First-principles data

With Boltzmann equation in r²SCAN, we obtain for Sc<sub>4</sub>GeTe<sub>4</sub> [C2/m, #12] (remark: without scattering by electrons) a lattice thermal conductivity anisotropy ratio κ<sub>max</sub>/κ<sub>min</sub> at 300 K (BTE, r2SCAN) of 1.65, a minimum over directions of the lattice thermal conductivity κ<sub>l</sub> at 300 K from r2SCAN Boltzmann transport of 3.79 W/(m K), a lattice thermal conductivity (κ<sub>xx</sub> + κ<sub>yy</sub> + κ<sub>zz</sub>)/3 at 300 K (r2SCAN, BTE) of 4.64 W/(m K) and a r²SCAN κ<sub>l</sub>,avg at T = 300 K and grain size d = 20 nm of 1.63 W/(m K).
Calculations on HfTi<sub>3</sub>N (hafnium titanium nitride) [Pm, #6] with r2SCAN yield a magnetization M of 0.00 μB per atom.
With r²SCAN with the coupling to phonons, we obtain for La3NiGa10 [Immm] (spin-orbit: if heavy) a r2SCAN electronic specific heat coefficient γ, including any spin-orbit correction of 13.32 mJ/(mol K²).
Calculations on CuBe<sub>2</sub>GaTe<sub>4</sub> (copper beryllium gallium telluride) [I-42m, #121] (temperature: 300, mass of: Be, mass: 112.4) with Boltzmann equation in r²SCAN+rVV10, with Be's mass set to 112.4 yield a κ<sub>l</sub>,avg (300 K, BTE, r2SCAN, mass of one element modified) of 13.71 W/(m K), a phonon thermal conductivity κ<sub>ph</sub> in the highest-κ direction at 300 K, from the Boltzmann equation with r2SCAN and a modified mass for one element of 14.17 W/(m K), a lattice thermal conductivity along the least conductive direction at 300 K (BTE, r2SCAN, one element's atomic mass modified) of 12.77 W/(m K), a r2SCAN-BTE phonon thermal conductivity anisotropy factor (highest/lowest direction) at 300 K after changing the atomic mass of one element of 1.11, a direction-averaged κ<sub>L</sub> at 300 K without isotope scattering (r2SCAN phonon BTE, modified atomic mass for one element) of 13.95 W/(m K) and a mean relative phonon linewidth at 300 K (BTE, r2SCAN, one element's mass changed) of 0.78 %.